Computed values

At the r2SCAN level, kukharenkoite-(La) (Ba$_{2}$La(CO$_{3}$)$_{3}$F) shows a bulk elastic modulus of 71 GPa.

At the r2SCAN+D4 level, tetragonal titanium tantalum selenide TiTaSe (#129) shows a bulk elastic modulus of 66 GPa.